First-principles data

Q: What does PBEsol on HSE06 geometries give for C on N's site next to a vacancy of B in BN (F-43m) (charge -1, spin 1/2, about Cs symmetry, nucleus: N with 3 B at 1.50 to 1.52 Å, with the most spin, mean of 2 alike)?
A: The ¹⁴N isotropic hyperfine coupling constant is 32.5 MHz, the dipolar hyperfine coupling T of ¹⁴N (A∥ = A_iso + 2T) is 19.6 MHz, the quadrupolar coupling constant CQ for nitrogen-14 is 0.59 MHz and the N↑ − N↓ in the atom's Voronoi cell is 0.372 electrons.

Q: What does DD-PBE0 on HSE06 geometries give for the complex formed by a vacant N site and a S-on-N substitution in 2H-aluminum nitride (charge -1, spin 1/2, about C1 symmetry, nucleus: N with 4 Al at 1.84 to 1.93 Å, 4.37 Å from the atom with the most spin)?
A: The ¹⁴N isotropic hyperfine coupling constant is 17.7 MHz, the dipolar hyperfine coupling T of ¹⁴N (A∥ = A_iso + 2T) is 1.55 MHz, the quadrupolar coupling constant CQ for nitrogen-14 is -0.43 MHz and the N↑ − N↓ in the atom's Voronoi cell is 0.037 electrons.